We ran r2SCAN on the (331) surface of ScCu4Au [F-43m] and found that its surface formation energy is 1.7 J m-2. We ran r2SCAN+rVV10 on the (111) surface of BiZrTh [P4/nmm] and found that its surface formation energy is 1.4 J m-2.